Calculated properties

VInO4-V by r2SCAN meta-GGA -> ΔEf -2.2 eV atom⁻¹
Li2SrF4 (I-4) by r2SCAN+rVV10 -> calculated density 3.34 g/cm3, decomposition energy (negative if stable) 126 meV/atom, cohesive energy (E_coh) 4.79 eV atom⁻¹
titanium nickel germanide (Ti2NiGe2) (Pmc21) by r2SCAN meta-GGA -> net magnetic moment μ 0.0 μ_B/atom
copper ruthenium oxide (Cu2RuO4) (P-1) by r2SCAN meta-GGA -> maximum magnetic moment on an individual atom 1.05 Bohr magnetons, net magnetization 0.00 T, energy of the lowest non-ferromagnetic order relative to the ferromagnetic state -28 meV per magnetic atom